First-principles data

| formula | symmetry | method | elastic shear modulus [GPa] | Young's modulus [GPa] | Poisson's ratio | D_calc [g/cc] | hydrostatic bulk modulus [GPa] | universal elastic anisotropy index |
|---|---|---|---|---|---|---|---|---|
| Pt5Ga | Cmmm | DFT-r2SCAN | 64.2 | 177 | 0.38 | 19.2 | 250 | 0.41 |
| GdNiB5O10 | P21/c | r2SCAN+U | 82.3 | 212 | 0.29 | 4.69 | 164 | 0.57 |
| triclinic NiRh6Ir2 | No. 2 | DFT-r2SCAN | 129 | 337 | 0.30 | 14.4 | 285 | 0.30 |
| orthorhombic Sc4NS2 | No. 65 | DFT-r2SCAN | 68.7 | 167 | 0.21 | 3.44 | 96.9 | 0.47 |